Computed values

## Yb3Ni13B2 (ytterbium nickel boride) (P6/mmm, #191)
r²SCAN results
electron occupation of the 5d subshell per ytterbium atom: 2.3
DOS-weighted average of E − EF over occupied Yb 5d states: -3.27 eV
electron occupation of the 4f subshell per ytterbium atom: 13.5
DOS-weighted average of E − EF over occupied Yb 4f states: -0.67 eV
electron occupation of the 3d subshell per nickel atom: 8.8
DOS-weighted average of E − EF over occupied Ni 3d states: -2.05 eV

## C5H7N3OS2 (P-1, #2)
r2SCAN+rVV10 results
electron occupation of the 2p subshell per nitrogen atom: 3.4
band center ε_2p − E_VBM of occupied N states: -5.14 eV
electron occupation of the 3p subshell per sulfur atom: 3.8
band center ε_3p − E_VBM of occupied S states: -3.74 eV